Computed values

With GGA-PBEsol, we obtain for a nickel dopant on an iridium site in tetragonal VIr (substitution level 1/16) an average DOS within approximately ±0.4 eV of the Fermi level of 1.032 states/eV per atom. Calculations on tetragonal Nb4Mo4O19N (space group I4mm) with HSE yield an average DOS within approximately ±0.4 eV of the Fermi level of 0.181 states/eV per atom. Calculations on tetragonal MnFeCo2Ni4 (space group P-4m2) with GGA-PBEsol yield an average DOS within approximately ±0.4 eV of the Fermi level of 1.098 states/eV per atom, a spin polarization P close to the Fermi level of -4.84 % and a largest local magnetic moment (spin contribution) of 2.848 μB. With GGA-PBEsol, we obtain for a manganese dopant on a copper site in L10 AuCu (space group P4/mmm) (substitution level 1/16) an average DOS within approximately ±0.4 eV of the Fermi level of 0.310 states/eV per atom, a spin polarization P close to the Fermi level of -9.10 %, a total spin moment per cell of 4.236 μB and a largest local magnetic moment (spin contribution) of 3.895 μB. Calculations on a platinum dopant on an yttrium site in CrB-type YSi (6.25% Pt substitution) with WC yield an average DOS within approximately ±0.4 eV of the Fermi level of 0.546 states/eV per atom. Calculations on a neutral Sc-on-Zn antisite in Sc3Zn2Ga (space group P4/mmm) (24-atom cell) with r²SCAN yield an average DOS within approximately ±0.4 eV of the Fermi level of 0.877 states/eV per atom. Calculations on neutral hydrogen in an interstitial position in tetragonal HfPdCu (space group P4/nmm) (supercell of 24 atoms) with r²SCAN yield an average DOS within approximately ±0.4 eV of the Fermi level of 0.278 states/eV per atom. With r2SCAN+D3(BJ)-ATM, we obtain for a neutral H interstitial in Ti6BP2 (space group P-62m) (27-atom cell) an average DOS within approximately ±0.4 eV of the Fermi level of 0.415 states/eV per atom.